Calculated properties

According to PBEsol+SOC, Bi<sub>3</sub>Sb<sub>2</sub>Te (space group P-3m1) has a N(E) within ~0.2 eV of E<sub>F</sub> of 0.477 states/eV per atom.
According to r2SCAN, TaVP<sub>2</sub> (space group Pmc2<sub>1</sub>) has a mean atomic volume of 14.8 Å3/atom.